First-principles data

Al_1 on clean TiN(100)
functional: RPBE
remark: the same calculation in r2SCAN+rVV10 missed its lab check on barriers; the program warned about an electronic state
E_a for hopping along the fast-diffusion direction: 0.524 eV

single Cu adatom on a pseudomorphic Cu overlayer one atomic layer thick on Rh(111)
functional: RPBE
remark: not checked against measurements; the added element's arrangement is assumed
E_a for hopping along the fast-diffusion direction: 0.076 eV

single C atom on pristine α-Al2O3(0001)
functional: r2SCAN+rVV10
remark: this method missed its lab check on barriers
E_a for hopping along the fast-diffusion direction: 1.469 eV

one Mo adatom on 0.25 ML S/Ru(0001)
functional: r2SCAN+rVV10
remark: not checked against measurements; the added element's arrangement is assumed
E_a for hopping along the fast-diffusion direction: 0.943 eV

isolated Ag adatom on Cl-terminated Si(100)-(2×1) (one Cl per dimer atom)
functional: HSE06//r2SCAN+rVV10
remark: the same calculation in r2SCAN+rVV10 missed its lab check on barriers; may depend on the cell and k-mesh
E_a for hopping along the fast-diffusion direction: 0.217 eV
E_a for hopping along the second-fastest diffusion direction: 0.538 eV

isolated Cu adatom on Cu(100) with in-surface Ga at a concentration of 1/4 ML
functional: RPBE
remark: not checked against measurements; the added element's arrangement is assumed
E_a for hopping along the fast-diffusion direction: 0.494 eV
adatom–substrate atom exchange barrier: 0.444 eV

isolated Fe atom on a single MoS2 layer
functional: GGA-PBEsol
remark: the same calculation in r2SCAN+rVV10 missed its lab check on barriers
E_a for hopping along the fast-diffusion direction: 0.860 eV

one adsorbed Ru atom on an Hf(0001) substrate
functional: RPBE
remark: the same calculation in r2SCAN+rVV10 missed its lab check on barriers; the slab's magnetism may be an artefact
E_a for hopping along the fast-diffusion direction: 0.290 eV

a single Cu adatom on Co(0001) with Ga in a quarter of its top layer
functional: r2SCAN+rVV10
remark: not checked against measurements; the added element's arrangement is assumed
E_a for hopping along the fast-diffusion direction: 0.367 eV

one adsorbed Mo atom on an Pd(100) substrate
functional: GGA-PBEsol
remark: the same calculation in r2SCAN+rVV10 missed its lab check on barriers; the adatom is metastable, as it's lower once it enters or rearranges the surface; functionals disagree on its spin
E_a for hopping along the fast-diffusion direction: 1.859 eV
adatom–substrate atom exchange barrier: 0.160 eV

isolated Mo adatom on Mo(110) with in-surface Au at a concentration of 1/4 ML
functional: r2SCAN+rVV10
remark: not checked against measurements; the adatom is metastable, as it's lower once it enters or rearranges the surface; the added element's arrangement is assumed
E_a for hopping along the fast-diffusion direction: 1.406 eV
adatom–substrate atom exchange barrier: 0.957 eV

C_1 on clean TaC(100)
functional: RPBE
remark: the same calculation in r2SCAN+rVV10 missed its lab check on barriers
E_a for hopping along the fast-diffusion direction: 0.944 eV

single Co adatom on monolayer h-BN
functional: HSE06//r2SCAN+rVV10
remark: the same calculation in r2SCAN+rVV10 missed its lab check on barriers
E_a for hopping along the fast-diffusion direction: 0.022 eV

a single Pt adatom on Ti(0001)
functional: RPBE
remark: the same calculation in r2SCAN+rVV10 missed its lab check on barriers
E_a for hopping along the fast-diffusion direction: 0.239 eV

isolated Cu adatom on W(110) with 25% Au in the top layer
functional: RPBE
remark: not checked against measurements; the added element's arrangement is assumed
E_a for hopping along the fast-diffusion direction: 0.582 eV
adatom–substrate atom exchange barrier: 0.399 eV

single Ni adatom on θ-TaN(0001), with a full layer of NH in the places of the next N
functional: rev-vdW-DF2
remark: the same calculation in r2SCAN+rVV10 missed its lab check on barriers; an idealized termination
E_a for hopping along the fast-diffusion direction: 0.721 eV

Co_1 on clean MgO(100)
functional: r2SCAN+rVV10
remark: this method missed its lab check on barriers
E_a for hopping along the fast-diffusion direction: 0.637 eV

single Ni adatom on Ni(111) with the in-plane lattice expanded by 1.5% in both directions
functional: r2SCAN+rVV10
remark: not checked against measurements
E_a for hopping along the fast-diffusion direction: 0.093 eV

a single Ru adatom on monolayer WS2
functional: HSE06//r2SCAN+rVV10
remark: the same calculation in r2SCAN+rVV10 missed its lab check on barriers
E_a for hopping along the fast-diffusion direction: 0.842 eV

Ru/Rh(2 ML)/Ir(111) (single adatom, pseudomorphic film)
functional: r2SCAN+rVV10
remark: not checked against measurements; the program warned about an electronic state; functionals disagree on its spin; the slab's magnetism may be an artefact; the added element's arrangement is assumed
E_a for hopping along the fast-diffusion direction: 0.216 eV

single Cu atom adsorbed on monolayer 1T-HfS2
functional: r2SCAN+rVV10
remark: this method missed its lab check on barriers; may depend on the cell and k-mesh
E_a for hopping along the fast-diffusion direction: 0.521 eV

a single Cu adatom on one layer of pseudomorphic Ag on Pt(111)
functional: r2SCAN+rVV10
remark: not checked against measurements; the slab's magnetism may be an artefact; the added element's arrangement is assumed
E_a for hopping along the fast-diffusion direction: 0.080 eV

lone W adatom on the bare (010) face of NiSi (space group No. 62 in the Pnma setting, b shortest)
functional: RPBE
remark: the same calculation in r2SCAN+rVV10 missed its lab check on barriers; the thin slab distorts; the surface is metastable, as it has a lower form
E_a for hopping along the fast-diffusion direction: 2.359 eV

a single Cu adatom on Ta(110) with Pd in a quarter of its top layer
functional: RPBE
remark: not checked against measurements; the added element's arrangement is assumed
E_a for hopping along the fast-diffusion direction: 0.424 eV